First-principles data

Li on Al's site next to O on N's site in wurtzite AlN (space group P63mc) (charge 0, spin 1/2, about Cs symmetry, nucleus: N with 4 Al at 1.88 to 1.89 Å, 2.9 Å from the atom with the most spin) was studied in DD-PBE0 on HSE06 geometries, where its isotropic hyperfine parameter A_iso of ¹⁴N equals 3.12 MHz, its ¹⁴N dipolar HFCC A_dip (A∥ = A_iso + 2A_dip) equals 2.48 MHz, its ¹⁴N NQCC equals 0.20 MHz and its Voronoi spin population of the atom equals 0.043 electrons. Within PBEsol on HSE06 geometries, a defect pair of a C-for-N substitution and a C-for-N substitution in boron nitride (space group F-43m) (charge +1, spin 1/2, about C2v symmetry, nucleus: N with 4 B at 1.54 to 1.57 Å, 2.43 Å from the atom with the most spin, mean of 2 alike) is found to have an isotropic hyperfine parameter A_iso of ¹⁴N of 5.99 MHz, a ¹⁴N dipolar HFCC A_dip (A∥ = A_iso + 2A_dip) of 3.39 MHz, a ¹⁴N NQCC of 0.12 MHz and a Voronoi spin population of the atom of 0.056 electrons.